First-principles data

near-interfacial V_O defect with one H atom added, a-La2O3 on a-HfO2 (0.5 Å into the amorphous HfO2 from interface 1) was studied in r2SCAN meta-GGA (remark: one site in one model; a lower structure may be missing; the passivant doesn't stay bonded at the defect; includes a wider rearrangement of the stack; not checked against measurements), where its binding energy (positive if bound) relative to a free H atom (charge +2 before and after) equals 1.30 eV, its binding energy (positive if bound) relative to a free H atom (Fermi level at the VBM of amorphous La2O3) equals 4.59 eV and its binding energy (positive if bound) relative to a free H atom (Fermi level at mid-gap of amorphous La2O3) equals 2.73 eV.
defect complex of N_O and H near the interface of amorphous SiO2 on amorphous InGaZnO4 (1.1 Å into the amorphous InGaZnO4 from interface 2) was studied in HISS (remark: one site in one model; the defect moves or rebonds away from this site; an unsure charge correction; the passivant doesn't stay bonded at the defect; its depth differs with its charge; not checked against measurements), where its binding energy (positive if bound) relative to a free H atom (charge +4 before and after) equals 2.00 eV.
near-interfacial V_O defect with one H atom added, a-ZrO2 on a-Al2O3 (1.9 Å into the amorphous Al2O3 from interface 1) was studied in r2SCAN meta-GGA (remark: one site in one model; a lower structure may be missing; the passivant doesn't stay bonded at the defect; includes a wider rearrangement of the stack; not checked against measurements), where its binding energy (positive if bound) relative to a free H atom (Fermi level at the VBM of amorphous ZrO2) equals 4.37 eV and its binding energy (positive if bound) relative to a free H atom (Fermi level at mid-gap of amorphous ZrO2) equals 2.37 eV.
C on Si's site with added H near the interface of nitrided SiO2 on 4H-SiC(11-20) (0.9 Å into the 4H-SiC from interface 1) was studied in HISS (remark: one site in one model; the passivant doesn't stay bonded at the defect; not checked against measurements), where its binding energy (positive if bound) relative to a free H atom (charge +1 before and after) equals 4.99 eV, its binding energy (positive if bound) relative to a free H atom (charge 0 before and after) equals 2.91 eV, its binding energy (positive if bound) relative to a free H atom (Fermi level at the VBM of 4H-SiC) equals 4.99 eV and its binding energy (positive if bound) relative to a free H atom (Fermi level at mid-gap of 4H-SiC) equals 3.48 eV.